Computed values

Crystal; Case; Method; Remark; Result
amorphous SiO2 slab bearing 4.1 OH per square nanometer of surface; "band of the Si-O stretch of OH bonded to Si (mixed with the motion of the slab's own bonds; the higher in wavenumber of 2 such; one mode per cell) at the reacting site before the step O-H* + SiMe3Cl → O-SiMe2Cl* + CH4, lateral cell size 1.5 nm²"; DFT-PBEsol; "not checked against measurements; one small patch, and a learned potential made the glass"; I_IR per cell (E ⊥ surface) 52 km/mol
otherwise H-passivated Si(001)-(2×1) surface; band of the rock of SiH2 bonded to Cl and Sn (one mode per cell) at the reacting site after the step SiH2Cl2(g) → SiH2Cl* + Cl* (at the two atoms of one dimer (bare Si and bare Sn)), lateral cell size 2.4 nm²; r²SCAN+rVV10; "not checked against measurements; this method's intensities are noisy on Si and Ge, and weak ones by twofold or more; the product may have lower forms"; I_IR per cell (E ⊥ surface) 0.0 km/mol
β-Si3N4(0001) covered with NH2 (6.0 nm⁻²) and NH (6.0 nm⁻²); "band of the antisymmetric Mo-F stretch of F bonded to Mo (mixed with the wag of NH2 bonded to Si; motion of the slab's own bonds; 5 modes per cell) at the reacting site before the step N-MoF5* + NH3 → N-MoF4(NH2)* + HF (earlier: MoF6 binds at N-H and loses F as HF; one surface proton had also moved), lateral cell size 1.5 nm²"; DFT-PBEsol; "not checked against measurements; less sure, as it couples to atoms that were held; rough, from few k-points"; infrared band strength per cell, summed over the two in-plane axes 810 km/mol